Computed values

cubic C (Fd-3m), platinum on a lattice site (PtC), charge -1, spin 3/2, about Td symmetry, nucleus: Pt with 4 C at 1.88 Å, part of the defect and with the most spin by PBEsol on HSE06 geometries (remark: transition-metal guests' couplings missed their lab check; the orbital term is left out, and may be large) => anisotropic ¹⁹⁵Pt hyperfine coupling constant b (A∥ = a + 2b) 0.00 MHz